{"compound": "NpSbSe", "space_group": "P4/nmm", "method": "PBEsol", "calculated band gap [eV]": 0.00}
{"compound": "TiNb2Al", "space_group": "P4_2/mmc", "system": "same cell size and shape as TiNb2Sn", "method": "PBEsol+DMFT", "calculated band gap [eV]": 0.00}
{"compound": "Fe2CrCSn", "space_group": "P4/mmm", "system": "(001) biaxial strain, ε = +1%", "method": "r2SCAN+SOC", "calculated band gap [eV]": 0.00}
{"compound": "K2Fe2AlGaH12", "space_group": "C2", "system": "(001) biaxial strain, ε = -1.5%", "method": "PBEsol", "calculated band gap [eV]": 1.45}
{"compound": "Ag2CdSiSe3Te", "space_group": "Cm", "system": "at 0.5 GPa", "method": "r2SCAN0", "calculated band gap [eV]": 2.11}
{"compound": "ScLiHfSe4", "space_group": "Imma", "method": "SCAN+rVV10", "calculated band gap [eV]": 1.14}
{"compound": "KNCO", "space_group": "R3m", "method": "GW (G0W0@PBE)", "calculated band gap [eV]": 7.50}
{"compound": "DyCuOSe", "space_group": "P4/nmm", "method": "mBEEF", "calculated band gap [eV]": 0.00}
{"compound": "W5Se2", "space_group": "I4/mmm", "method": "HSE06+D3(BJ)", "calculated band gap [eV]": 0.00}
{"compound": "BaLaMn2S5", "space_group": "P4/mmm", "system": "(001) biaxial strain, ε = +0.75%", "method": "r²SCAN", "calculated band gap [eV]": 0.00}
{"compound": "Hf3Ta2Co2", "space_group": "C2/m", "method": "PBEsol+DMFT", "calculated band gap [eV]": 0.00}
{"compound": "Sn4S5Te3", "space_group": "P3m1", "system": "[1-100] axis strained uniaxially by -1%", "method": "r2SCAN+D3(BJ)", "calculated band gap [eV]": 0.00}
{"compound": "CH7N7O4", "space_group": "Pc", "method": "HSE06+D3", "calculated band gap [eV]": 3.84}
{"compound": "1T-SiTe2", "system": "[11-20] axis strained uniaxially by -1.5%", "method": "HISS", "calculated band gap [eV]": 0.00}
{"compound": "TiPdSi2", "space_group": "P4/mmm", "system": "biaxially strained by +2% in the (001) plane, cell otherwise fixed", "method": "r2SCAN+rVV10", "calculated band gap [eV]": 0.00}
{"compound": "delta-AuSn", "system": "(0001) biaxial strain, ε = -2%", "method": "HSEsol", "calculated band gap [eV]": 0.00, "observed": "unstrained AuSn (B8_1, P63/mmc): band gap 0 eV (a metal, no gap)"}